Compound & System & Theory & Remark & Local s spin magnetization inside the PAW sphere [electrons] & np↑ − np↓ within the atomic PAW sphere [electrons] & on-site d spin population (PAW sphere) [electrons] \\
\hline
InGaZnO4 (amorphous, quench rate = 270 K/ps) & In atom (neighbours O at 2.16, 2.23, 2.25, 2.32 and 2.34 Å; nearest metal Ga at 2.97 Å; 2.08 Å from the defect) with the most spin in its sphere at an O vacancy (charge +1; the missing O was bonded to 3 In and 1 Ga; nearest metals In at 2.1 Å, In at 2.3 Å, Ga at 2.7 Å, In at 2.8 Å and In at 3.6 Å) & HSE06 on r2SCAN geometries & a learned potential made the glass; it may ionize in a larger cell; this form is never the stable one in HSE06 & 0.197 & 0.074 & 0.003 \\